Computed values

| Crystal | Symmetry | Case | Theory | Remark | Result |
|---|---|---|---|---|---|
| barium calcium tantalate | P-3m1, No. 164 | electron carriers | r²SCAN + SOC | - | Seebeck coefficient (1e+18 cm⁻³ doping, 600 K) -641 uV/K; Seebeck coefficient (1e+19 cm⁻³ doping, 600 K) -445 uV/K; Seebeck coefficient (1e+20 cm⁻³ doping, 600 K) -267 uV/K; Seebeck coefficient (1e+21 cm⁻³ doping, 600 K) -130 uV/K |
| triclinic CaSi2O5 | - | hole carriers | r²SCAN + SOC | - | Seebeck coefficient (1e+18 cm⁻³ doping, 600 K) 739 uV/K; Seebeck coefficient (1e+19 cm⁻³ doping, 600 K) 540 uV/K; Seebeck coefficient (1e+20 cm⁻³ doping, 600 K) 342 uV/K; Seebeck coefficient (1e+21 cm⁻³ doping, 600 K) 144 uV/K |
| InBiBa2O6 | Fm-3m, No. 225 | electron carriers | r²SCAN + SOC | The undoped crystal's own electrons and holes change the coefficient by 10 μV/K or more up to 10¹⁸ per cm³ at 300 K, up to 10¹⁹ at 600 K and up to 10¹⁹ at 900 K, and the second set's often at heavier doping and lower temperature too. Those values hang on the gap, and on giving electrons and holes the same relaxation time. r2SCAN usually makes a gap too narrow. HSE06 gives these bands a gap of 0.89 eV | Seebeck coefficient (1e+18 cm⁻³ doping, 600 K) -83 uV/K; Seebeck coefficient (1e+19 cm⁻³ doping, 600 K) -90 uV/K; Seebeck coefficient (1e+20 cm⁻³ doping, 600 K) -46 uV/K |
| Sb2Te5 | C2/m, No. 12 | hole carriers | HSE06 + SOC | - | Seebeck coefficient (1e+18 cm⁻³ doping, 600 K) 394 uV/K; Seebeck coefficient (1e+19 cm⁻³ doping, 600 K) 322 uV/K; Seebeck coefficient (1e+20 cm⁻³ doping, 600 K) 149 uV/K; Seebeck coefficient (1e+21 cm⁻³ doping, 600 K) 40 uV/K |